Computed values

Nb2W3Mo4 (P-3m1) by DFT (r2SCAN) -> formation energy -0.10 eV atom⁻¹
AlSiAs (#8) by DFT (r2SCAN) -> highest Gamma-point phonon wavenumber of the calculated cell 473.5 cm^-1